Task: estimate the WC result for ZnFe2O4 [I41/amd].
Answer: net magnetization 0.00 Bohr magnetons per atom

Task: estimate the hybrid DFT (HSE06) result for Zr2Pt2S7Se [Cm] (at 4 GPa).
Answer: calculated band gap 1.15 eV